Simulation summary

| Formula | Case | Theory | Remark | Result |
|---|---|---|---|---|
| loss of one H atom from adsorbed (CH₃)₃CNH₂ to the Mo(110) surface, leaving CH₃C(CH₂)(CH₃)NH₂* and H*, at a CO precoverage of 10.7 per nm² | lateral cell area: 1.12 nm² | RPBE//rev-vdW-DF2 | any barrier to entering the layer is left out | energy of the transition state relative to the gas-phase reactant 3.21 eV |
| reaction Ru(EtCp)2* → Ru(cyclo[C(CH2CH3)CCHCHCH])(EtCp)* + H* on Ru(10-15) precovered with 5.9 CO per nm² | lateral cell area: 1.69 nm² | optB88-vdW//rev-vdW-DF2 | the same calculation in rev-vdW-DF2 missed its lab check on clean surfaces' barriers; the barrier may be too low, as DFT didn't follow the whole path; any barrier to entering the layer is left out | energy of the transition state relative to the gas-phase reactant -2.80 eV |
| N₂H₄* → 2 NH₂* on Cp-precovered Rh(211) (1.7 Cp/nm²) | lateral cell area: 1.78 nm² | optB88-vdW//rev-vdW-DF2 | the same calculation in rev-vdW-DF2 missed its lab check on clean surfaces' barriers; the search may have missed a lower arrangement of the layer; any barrier to entering the layer is left out | energy of the transition state relative to the gas-phase reactant -1.15 eV |
| the reaction RuCp2* → Ru(Cp)* + (Cp)* on Al-terminated RuAl(100) precovered with 22.3 Ru per nm² | 1.61 nm² cell | optB88-vdW//rev-vdW-DF2 | the same calculation in rev-vdW-DF2 missed its lab check on clean surfaces' barriers; the program warned about an electronic state; the search may have missed a lower arrangement of the layer | energy of the transition state relative to the gas-phase reactant -5.56 eV |
| reaction Ir(EtCp)(cod)* → Ir(cyclo[C(CHCH3)CHCHCHCH])(cod)* + H* on Ir(211) precovered with 7.7 CO per nm² | 1.82 nm² cell, cod: 1,5-cyclooctadiene | optB88-vdW//rev-vdW-DF2 | the same calculation in rev-vdW-DF2 missed its lab check on clean surfaces' barriers; any barrier to entering the layer is left out | energy of the transition state relative to the gas-phase reactant -1.40 eV |
| the reaction SiCl4* → SiCl3* + Cl* on Si-terminated CoSi2(111) precovered with 1.8 PF3 per nm² | 1.12 nm² cell | RPBE//rev-vdW-DF2 | - | energy of the transition state relative to the gas-phase reactant 1.87 eV; energy of the transition state less that on the clean surface, both relative to the gas 0.24 eV |